TiZr4Hf3N8 (R-3m), O dopant on a N site (O_{N}) (next to 3 Hf and 3 Zr), on 1 of 16 sublattice sites / r²SCAN / lattice parameter a 6.391 Å / lattice parameter c 15.74 Å / mean dopant–neighbour distance over the 6 closest atoms 2.325 Å / relative change in volume per atom 0.054 %
Li2UN2 (P-3m1), neutral Li vacancy, 30-atom cell, from the pure elements / GGA-PBEsol / E_f -0.01 eV
SnNb6S8 (P-3), neutral interstitial O (O_{i}), 30-site supercell, all Δμ = 0 relative to the elemental phases / GGA-PBEsol / E_f -2.23 eV
AlAsSiS (P3m1), two-dimensional structure, 2-layer slab / MS-PBEl (remark: doubtful) / ionization energy 5.87 eV
stannite Cu2HgSiTe4 (I-42m), Ni substituting for Cu, 1 in 10 / r²SCAN / lattice parameter a 6.138 Å / lattice parameter c 11.83 Å / mean dopant–neighbour distance over the 4 closest atoms 2.478 Å / relative change in volume per atom -0.518 %
YPd2Au8 (C2/m), (100) surface, 21.6 Å film / PET-OMAD-S (machine-learned potential) / γ_surf 1.32 J/m²
CrRbI3 (C2/m) / r²SCAN / lattice parameter a 13.82 Å / b 8.066 Å / lattice parameter c 7.159 Å / D_calc 4.343 g/cm^3 / average nearest-neighbor distance 2.957 Å / conventional unit-cell parameter β 96.68 deg
Sc2Sb(101) (P4/nmm), d_slab = 14.7 Å / PET-OMat-S (machine-learned potential) / γ_surf 1.25 J/m²
UPTe (I4/mmm) / MS-B86bl / D(E) averaged from about 0.2 eV below to about 0.2 eV above E_F 1.908 states/eV per atom / DOS spin polarization near E_F 77.21 % / largest local spin magnetic moment μ_spin 1.574 Bohr magnetons; vs observed: ordered moment 1.4 μB (UGeTe type, for U)
PdNb(100) (C2/m), d_slab = 13.6 Å / LDA / workfunction 4.67 eV
HfTe3 (hafnium tritelluride) (P21/m), Sn dopant on a Hf site (Sn_{Hf}), 25% Sn doping / HSEsol / D(E) averaged from about 0.4 eV below to about 0.4 eV above E_F 0.370 states/eV per atom
Al7Cu (P4/mmm), Au dopant on a Cu site (Au_{Cu}), on 1 of 4 sublattice sites / r2SCAN+rVV10 / substitution energy E_sub -0.28 eV